revPBE predicts that rhombohedral Zn₂C₂Co₃Ni₃ (R3̄m) (1/1 superlattice) has a density of states within about 0.4 eV of the Fermi energy of 0.764 states/eV per atom.